Simulation summary

tungsten telluride (Pmn2<sub>1</sub>) was studied in r2SCAN+rVV10, harmonic (remark: the same as without the splitting, since it is a metal in r²SCAN+rVV10), where its maximum Gamma-point phonon wavenumber with the LO-TO correction equals 240 cm-1.
Within BLYP, YCu<sub>2</sub> (Imma) is found to have a formation energy from the elements of -0.38 eV/atom.